Compound	Case	Method	Remark	Gibbs energy of the seventh transition state relative to the separated reactants (H transfer, 25 °C) [kJ/mol]	G(Int7, adduct) − G(separated reactants) at 25 °C [kJ mol⁻¹]	Gibbs energy of the eighth transition state relative to the separated reactants (Si-N breaks, 25 °C) [kJ/mol]	ΔG of the product complex vs. separated reactants (25 °C) [kJ mol⁻¹]
the aqueous cleavage of the Si-N bond of Si(NHSiH3)F2-NHSiH3 (a cluster model of silicon nitride) by water (helped by H3PO4)	3 further explicit waters, etchant at 1 mol/L, associative path	LC-ωPBE-D3(BJ)/SMD//B3LYP-D4	this method missed its lab check	21.1	-1.5	28.2	-36.7